{"compound": "Zn₄Al₂SbAsSe₄", "space_group": "No. 5", "method": "DFT (r2SCAN)", "magnetic moment per atom [μB/atom]": 0.00}
{"compound": "Co9Ga8Sb2", "space_group": "P-1", "method": "DFT (r2SCAN)", "magnetic moment per atom [μB/atom]": 0.31}
{"compound": "La₅Zn₃P₃O₅Br₂", "space_group": "No. 129", "method": "r²SCAN+rVV10", "magnetic moment per atom [μB/atom]": 0.00}
{"compound": "SrMgCl4", "space_group": "I41/a", "method": "DFT (r2SCAN)", "magnetic moment per atom [μB/atom]": 0.00}